Calculated properties

| Formula | Symmetry | Functional | Remark | Result |
|---|---|---|---|---|
| FePdTeO6 | C2 | r2SCAN+U | Some of its fitted couplings may be false, so none of these values can be relied on | average spin moment m_s per Fe site including the moments it induces 4 μ_B |
| C10H11BrN4 | P-1 | r2SCAN+rVV10 | - | K/G 2.78; longitudinal sound velocity 3.34 km s⁻¹; shear wave velocity 1.65 km s⁻¹; average sound speed v_avg 1.85 km s⁻¹; θ_D 255 K; minimum lattice thermal conductivity 0.79 W/mK |